DFT results

- CoFe$_{3}$ (P4/mmm, No. 123): r2SCAN + SOC magnetocrystalline anisotropy constant 0.34 MJ/m³, magnetic anisotropy energy (MAE) 0.024 meV per magnetic atom, anisotropy field 0.34 T, magnetic hardness parameter √(K/(μ₀M_s²)) 0.26, upper bound on (BH)_max 587 kJ/m³, spin magnetization 2.49 T; vs measured: CoFe3 (phase not stated): saturation magnetisation = 2.504 T (298 K)